Compound & Case & Method & Remark & Energy of mixing from In5GaSe6 and Al5GaSe6 as such sheets [meV/atom] \\
\hline
Al3In2GaSe6 & sheet & r²SCAN & doubtful: it includes the strain energy of another functional's geometry & -20.18 \\